Computed values

[optB86b-vdW] ordered ScNi4Al0.5In0.5 (Immm, no. 71): computed VBM–CBM gap = 0.00 eV